Calculated properties

DFT-LDA gives Ca2Cu2Cr2TeS5 [Pm] a magnetic moment of 0.5 Bohr magnetons per atom. vdW-DF-cx gives Ni8Co2Mn [C2/m] a magnetic moment of 1.0 Bohr magnetons per atom.